With HSE06, we obtain for vanadium (V, which isn't a vacancy) on Ti's site in rutile TiO2 (P42/mnm) (charge -1, spin 1, about D2h symmetry, nucleus: Ti with 6 O at 1.89 to 2.00 Å, 2.92 Å from the atom with the most spin, mean of 2 alike) (remark: hardly checked against measurements for such a metal) a ⁴⁷Ti principal hyperfine coupling constant (smallest in magnitude) of -1.15 MHz, a principal titanium-47 hyperfine parameter of intermediate magnitude of -1.20 MHz, a principal titanium-47 hyperfine parameter of greatest magnitude of -1.39 MHz and a core-polarization contribution to the ⁴⁷Ti isotropic hyperfine coupling of 0.42 MHz.
Calculations on Au on Ti's site in tetragonal SrTiO3 (I4/mcm) (charge 0, spin 1/2, about C1 symmetry, nucleus: Ti with 6 O at 1.83 to 2.02 Å, 3.95 Å from the atom with the most spin) with HSE06 (remark: hardly checked against measurements for such a metal; this charge is never the stable one; some of the distortion may be the host's own) yield a ⁴⁷Ti principal hyperfine coupling constant (smallest in magnitude) of -10.2 MHz, a principal titanium-47 hyperfine parameter of intermediate magnitude of -10.4 MHz, a principal titanium-47 hyperfine parameter of greatest magnitude of -17.0 MHz and a core-polarization contribution to the ⁴⁷Ti isotropic hyperfine coupling of 1.73 MHz.